Simulation summary

DFT-LDA predicts that an ordered Sn0.5Si0.5(100) slab (Pmma, no. 51) (H-capped slab of thickness 4.2 Å) has a CBM depth below vacuum of 3.2 eV.

r²SCAN gives a monoclinic ZrO2(100) slab (film thickness 15.2 Å) a CBM depth below vacuum of 3.6 eV. As measured, ZrO2 (phase not stated) has an electron affinity of 2.5 eV.

GGA-PBEsol predicts that the (001) surface of diamond-cubic Ge (Fd-3m) (8.5 Å film, hydrogen-capped) has a CBM depth below vacuum of 3.6 eV.

PBE+rVV10L gives an isolated sheet of GaAsP2Se6 (R3, no. 146) (number of layers: 4) (remark: doubtful) a CBM depth below vacuum of 4.4 eV.

PBE+D3(BJ) predicts that an isolated sheet of SnZrS4 (C2/m, no. 12) (number of layers: 2) has a CBM depth below vacuum of 6.2 eV.

rev-vdW-DF2 predicts that a sheet of MnBi2Te4 (R-3m) (2 layers) has a CBM depth below vacuum of 4.3 eV.

HSE06@PBE gives an isolated sheet of ordered BiSbS1.5Te1.5 (C2/m, no. 12) (number of layers: 2) a CBM depth below vacuum of 4.5 eV.

DFT-LDA gives a (110)-cut slab of InAs (approximately 13 Å thick) a CBM depth below vacuum of 4.6 eV.

GGA-PBE predicts that a hexagonal ZnS(10-10) slab (film thickness 13.3 Å) has a CBM depth below vacuum of 3.8 eV. In experiments on ZnS (phase not stated), the electron affinity is 3.9 eV (300 K).

HSE06@PBE gives the (101) surface of TlGaTe2 (I4/mcm) (7.9 Å film) a CBM depth below vacuum of 3.7 eV.

PBE+D4 gives an AlInCTe(11-20) slab (R3m, no. 160) (film thickness 3.6 Å) a CBM depth below vacuum of 4.0 eV.

DFT-LDA predicts that a (11-20) film of GaSb (about 8 Å thick, with As for the outermost Sb) has a CBM depth below vacuum of 4.1 eV.

HSEsol gives an ordered Mg0.5Cd0.5Se(11-20) slab (P3m1, no. 156) (film thickness 8.6 Å) a CBM depth below vacuum of 3.9 eV.

DFT-LDA gives an isolated sheet of PtHfS2Se2 (Pm, no. 6) (1L) (remark: doubtful) a CBM depth below vacuum of 5.4 eV.

RPBE+D3 predicts that the (110) surface of AlSb (F-43m) (13.1 Å film) has a CBM depth below vacuum of 3.9 eV. In the lab, it shows an electron affinity of 3.65 eV (single crystal, (110) face, photoelectric threshold minus gap).

DFT-LDA gives an isolated sheet of WSSe (remark: doubtful) a CBM depth below vacuum of 3.6 eV.

r²SCAN gives a CaC2-II(010) slab (C2/c, no. 15) (film thickness 4.1 Å) a CBM depth below vacuum of 2.3 eV.

r²SCAN+D3(BJ) predicts that the point defect C_{N} in a sheet of BN (substitution level 1/16) has a CBM depth below vacuum of 4.5 eV.

HSEsol predicts that an isolated sheet of ordered Hf0.5Zr0.5Sn2S6 has a CBM depth below vacuum of 5.5 eV.

DFT-LDA predicts that a SiGeN2O(100) slab (P21, no. 4) (film thickness 4.8 Å) has a CBM depth below vacuum of 4.3 eV.

GGA-PBEsol predicts that a sheet of SnPtS4 has a CBM depth below vacuum of 4.9 eV.

HSE predicts that a chalcostibite CuSbS2(100) slab (Pnma, no. 62) (film thickness 9.2 Å) has a CBM depth below vacuum of 4.2 eV. Experimentally, CuSbS2 (Pnma) has an electron affinity of 3.43 eV (XPS).

GGA-PBE gives a K4OI2(100) slab (I4/mmm, no. 139) (film thickness 10.7 Å) a CBM depth below vacuum of 1.8 eV.

r²SCAN+D3(BJ) gives an ordered Ga0.8Al0.2Sb(11-20) slab (R3m, no. 160) (film thickness 8.8 Å) a CBM depth below vacuum of 4.0 eV.